Computed values

Li2ZnTeSe in R3m
functional: PBEsol's harmonic phonons, and in part a learned potential's expansion of a structure that it relaxed and DFT didn't
zero-point renormalization of the band gap: -116 meV
band gap renormalization at room temperature relative to the static lattice: -256 meV
dE_g/dT near 300 K: -0.638 meV/K